HSE06 gives Nb3GeO6 (space group P6322) (on the lattice of Nb3SnO6) a calculated E_gap of 0.0 eV. optB88-vdW predicts that MgSc4Co5 (space group P4/mmm) has an electronic DOS in a window of about ±0.2 eV centered on the Fermi energy of 0.497 states/eV per atom. PET-MAD-S 1.6+D3(BJ) (machine-learned potential) predicts that monoclinic SnGeSi4N8 (space group Pm) has an atomic volume of 12 Å^3/atom. CAM-B3LYP predicts that triclinic C2H4FNS (space group P-1) (pressurized to 3 GPa) (remark: doubtful: the step to a band edge, which was taken from another method's bands, may not hold here) has a calculated minimum vertical band gap of 7.196 eV. r²SCAN predicts that tetragonal Sc5IrGa2 (space group I4/mmm) has a formation energy per atom of -0.6 eV/atom. PET-OMAD-S (machine-learned potential) gives trigonal Sc2CuIn3 (space group P3m1) (remark: without LO-TO splitting) a maximum zone-center phonon frequency (no LO-TO splitting) of 220 cm⁻¹. PBEsol+SOC gives BaSm2Se3 (space group P-3m1) an electronic DOS in a window of about ±0.2 eV centered on the Fermi energy of 3.552 states/eV per atom, a maximum local spin moment of 5.463 Bohr magnetons and a largest absolute orbital contribution to an atom's magnetic moment of 1.906 Bohr magnetons. HSE06 gives KU2Te6 (space group Immm) (+0.75% uniaxial strain along [001]) a maximum local spin moment of 2.048 Bohr magnetons. Experiment gives unstrained WO3 (P21/c) an electron mass of 0.9 m_e (298 K, approximate value). r²SCAN+SOC gives monoclinic WO3 (space group P21/c) (+4.5% shear strain between [010] and [001]) a CBM effective mass of 0.47 mₑ. N12 predicts that Ta2TiWCo8 (space group P-4m2) (at 4 GPa) has a net magnetic moment μ of 0.2 μB per atom. LDA predicts that triclinic C8H12O4 (space group P-1) (pressurized to 4 GPa) has a CBM effective mass of 3.31 mₑ. SCAN gives trigonal HfTi4S10 (space group P-3m1) ((0001)-plane biaxial strain: +1.5%) a calculated E_gap of 0.3 eV.